Simulation summary

Calculations on the surface reaction SiI2CH3(ad) → CH3(ad) + SiI2(ad) on Si-terminated MoSi2(10-11) (hexagonal phase) with rev-vdW-DF2 (remark: not checked against measurements; the surface itself rearranges) yield an energy of reaction with all species adsorbed separately of -0.38 eV.

With RPBE//rev-vdW-DF2, we obtain for the reaction CH3CH* → CH3C* + H* on Al-terminated θ-CuAl2(001) (remark: not checked against measurements) an energy of reaction with all species adsorbed separately of 0.33 eV.

Calculations on C2H6(ads) → C2H5(ads) + H(ads) on the Ru(10-15) surface with rev-vdW-DF2 (remark: not checked against measurements) yield an energy of reaction with all species adsorbed separately of -0.41 eV.

With RPBE//rev-vdW-DF2, we obtain for CH3CH2C(O)CHCHCHCH(ads) → CH3CHC(O)CHCHCHCH(ads) + H(ads) on the Rh(111) surface (remark: not checked against measurements) an energy of reaction with all species adsorbed separately of -0.08 eV.

With rev-vdW-DF2, we obtain for the reaction MoHCp2* → MoCp2* + H* on Mo(321) (remark: this method puts whole depositions too far uphill) an energy of reaction with all species adsorbed separately of -0.30 eV.

With rev-vdW-DF2//r²SCAN+rVV10, we obtain for the reaction H* + H* → H2(g) (recombinative desorption) at two neighbouring atoms of a step's edge (Si-H and Ge-H) on H-terminated Si(001)-(2×1) with nonrebonded SB steps (periodic surface cell, 4.73 nm²) (remark: not checked against measurements; a state with two lone dangling bonds may have a lower, spin-polarized form) an E_rxn, adsorbed final state, no desorption of 1.86 eV.

Calculations on the reaction O-Zr(NMe2)3* + H → O-Zr(NMe2)2* + HNMe2 (ligand's removal by a hydrogen atom; following O-H* + Zr(NMe2)4 → O-Zr(NMe2)3* + HNMe2; the grafted Zr is bonded to one O and one OH of the surface) on α-cristobalite SiO2(101) with 4.9 single Si-OH groups per nm² (periodic surface cell, 1.63 nm²) with HSE06-D3(BJ)//r²SCAN+rVV10 (remark: not checked against measurements; other bonds change too) yield a net reaction energy including product desorption, from separated reactants to separated products of -0.96 eV, a reaction energy from separated reactants to adsorbed products, before desorption of -1.65 eV and a desorption energy of the gaseous product of 0.68 eV.

With RPBE//rev-vdW-DF2, we obtain for the reaction cyclo[C(CH2CH3)(SiI)CHCHCHCH]* → (EtCp)* + SiI* on Ru/Si-terminated CsCl-type RuSi(110) (remark: not checked against measurements) an energy of reaction with all species adsorbed separately of 0.05 eV.

Calculations on the reaction [C2H3O2]* + HfCp(NMe2)3 → NMe2* + [C2H3O2]Hf(C5H5)(NMe2)2 (HfCp(NMe2)3 = (cyclopentadienyl)tris(dimethylamido)hafnium) at a full inhibitor layer of acetic acid (bound by AcOH + NH2* → C2H3O2* + NH3; 4.3 per nm²), less one molecule per cell, on NH2/NH-terminated amorphous Si3N4 (4.3 NH2/nm², 4.3 NH/nm²) (simulation cell cross-section 1.16 nm²) with ωB97M-V//r²SCAN+rVV10 (remark: not checked against measurements; its edge-sharing tetrahedra may be unusually reactive; one patch of a glass that a learned potential made; the slab has a lower form) yield a ΔE, separated reactants → adsorbed products of -0.94 eV.

With optB88-vdW//r²SCAN+rVV10, we obtain for the reaction Mo(CO)6 → Mo(CO)5* + CO at a full inhibitor layer of aniline (bound by aniline + OH* → C6H6N* + H2O; 4.5 per nm²), less one molecule per cell, on amorphous Al2O3 surface bearing 7.2 OH groups per nm² (simulation cell cross-section 1.11 nm²) (remark: not checked against measurements; one patch of a glass that a learned potential made; the slab has a lower form) a ΔE, separated reactants → adsorbed products of 1.69 eV and a net reaction energy with reactants and products at infinite separation of 1.89 eV.

Calculations on *Mo(NH)I4 + *H → *Mo(NH)I3 + *HI over Mo/N-terminated β-phase Mo2N(001) with rev-vdW-DF2 (remark: this method puts whole depositions too far uphill; a pose with a barely broken bond is lower; close to its periodic image, so may depend on the cell's size; the program warned about an electronic state) yield an energy of reaction with all species adsorbed separately of 1.09 eV.

Calculations on the reaction Sr-O + H2O → Sr-OH + H-O of one molecule with one Sr-O bond in SrTiO3 (amorphous) (for cleavage of one typical Sr–O bond of length 2.65 Å, Sr center bound to 7 O, departing O bound to 1 Ti and 3 Sr, angles at O of 101°, 116° and 125° to the bond) with rev-vdW-DF2 on r²SCAN+rVV10 geometries (remark: the same calculation in r2SCAN+rVV10 missed its lab check on reaction energies; a learned potential made the glass; other bonds change too; the search is unsure in glasses with a metal) yield an overall reaction energy from the free gas molecule and guest-free glass to the product (negative if downhill) of -0.27 eV.

With rev-vdW-DF2, we obtain for H2* → 2 H* on CH2CHCH2-precovered Ir(111) (1.9 CH2CHCH2/nm²) (cell cross-section 1.03 nm^2) (remark: not checked against measurements) an energy of reaction with all species adsorbed separately of -0.80 eV.

With rev-vdW-DF2, we obtain for the reaction of adsorbed Ti(NH)F4 to give adsorbed Ti(HF)NF3 on a slab of TiN(100) terminated by N/Ti (remark: this method puts whole depositions too far uphill) an energy of reaction with all species adsorbed separately of 1.60 eV.

Calculations on dissociation of adsorbed SiH2N(CH3)2 into adsorbed SiHN(CH3)2 and an adsorbed H atom on Ni-terminated δ-Ni2Si(100) (axes b < a < c) with RPBE//rev-vdW-DF2 (remark: not checked against measurements) yield an energy of reaction with all species adsorbed separately of 0.19 eV.

Calculations on the reaction In (adatom) + Al (top layer) → In (top layer) + Al (adatom) (an adatom's exchange into the top layer) on clean (10-10) surface of AlN (periodic surface cell, 1.23 nm²) with RPBE//r²SCAN+rVV10 (remark: not checked against measurements) yield a reaction energy (ΔE_rxn) of 2.25 eV.

Calculations on the reaction Sn (second layer) + Si (top layer) → Sn (top layer) + Si (second layer) (direct exchange between the top two layers; the two bonded atoms swap places directly, with no adatom or vacancy to help) on biaxially strained Cl-covered Si(001)-(2×1), ε = +3.0% (periodic surface cell, 2.51 nm²) with RPBE//r²SCAN+rVV10 (remark: not checked against measurements) yield a reaction energy (ΔE_rxn) of 0.02 eV.

Calculations on the reaction Si-C + HBr → Si-Br + H-C of one molecule with one Si-C bond in amorphous SiBCN with 8 at.% H (Si28B24N54C8H10 model) (at one 1.89 Å bond picked for a low transition state and as typical, with the attacked Si bonded to 2 N and 2 C, and the leaving C to 1 B and 3 Si at angles of 81°, 103° and 115° to the bond) with r²SCAN on r²SCAN+rVV10 geometries (remark: the same calculation in r2SCAN+rVV10 missed its lab check on reaction energies; the glass is a bond-switching model; other bonds change too; this glass's gap and easiest reactions may be those of defects; the molecule splits at another bond first) yield an overall reaction energy from the free gas molecule and guest-free glass to the product (negative if downhill) of 0.31 eV.

Calculations on the reaction AlH2Cl* → AlH2* + Cl* on Al-terminated Al3Ti(110) with r²SCAN+rVV10//rev-vdW-DF2 (remark: this method puts whole depositions too far uphill) yield an energy of reaction with all species adsorbed separately of 0.37 eV.

With RPBE//rev-vdW-DF2, we obtain for the reaction CH3C(CH)OH* → CH3C(CH)O* + H* on Al/Co-terminated CoAl(110) (remark: not checked against measurements) an energy of reaction with all species adsorbed separately of -0.69 eV.

With r²SCAN+rVV10//rev-vdW-DF2, we obtain for the surface reaction SiCl2OC(CH3)(CHC(CH3)(O))(ads) → acac(ads) + SiCl2(ads) on CoSi2(111) with Si termination (acac: acetylacetonate) (remark: not checked against measurements) an energy of reaction with all species adsorbed separately of 0.62 eV.

With ωB97M-V//r²SCAN+rVV10, we obtain for the reaction OH* + tBuCOOH → O2CtBu* + H2O (tBuCOOH = pivalic acid) on amorphous HfO2 surface bearing 6.7 OH groups per nm² (simulation cell cross-section 1.19 nm²) (remark: not checked against measurements; one patch of a glass that a learned potential made; other bonds change too) a ΔE, separated reactants → adsorbed products of -1.74 eV, a net reaction energy with reactants and products at infinite separation of -0.65 eV and a desorption energy of the gaseous by-product of 1.09 eV.

Calculations on the elementary step SiF2CH3* → CH3* + SiF2* on NiSi(111) with mixed Ni/Si termination with r²SCAN+rVV10//rev-vdW-DF2 (remark: not checked against measurements) yield an energy of reaction with all species adsorbed separately of -0.47 eV.

Calculations on the reaction H* + H* → H2(g) (recombinative desorption) at the two atoms of one dimer (Si-H and Si-H) on otherwise Cl-terminated Si(001)-(2×1) (periodic surface cell, 2.36 nm²) with r²SCAN+rVV10 (remark: not checked against measurements) yield a reaction energy ΔE_r to the isolated products of 2.28 eV, an E_rxn, adsorbed final state, no desorption of 2.20 eV and a desorption energy of the gaseous product of 0.08 eV.